First-principles data

When CoPt<sub>2</sub>In<sub>3</sub> in P-3m1 is calculated with PBEsol+SOC, the electronic density of states near the Fermi level (within about 0.2 eV) is 0.609 states/eV per atom, the highest spin magnetic moment among all atomic sites is 1.094 μB and the largest single-atom μ<sub>orb</sub> (magnitude) is 0.094 μB.